We ran r²SCAN+rVV10 on a short-circuited Ir(110)/HfO2(001)/Ir(110) capacitor with a polar Pca2_1 film (8 cation planes thick, fcc Ir strained to fit the film, abrupt single-domain model, polarization counted from cubic fluorite, polarized from bottom to top, with one O moved from the film's outermost layer into the electrode at the top interface, one per 79 Å², neutral cell) (remark: not checked against measurements; an electrode reconstructed; the defect may be spread over several sites) and found that its distance from the vacancy to the nearest O atom after relaxation is 2.10 Å, its distance from the vacancy to the nearest Ir atom after relaxation is 1.73 Å, its distance from the vacancy to the nearest Hf atom after relaxation is 1.78 Å and its distance of the migrated O to its nearest Ir in the relaxed structure is 1.96 Å.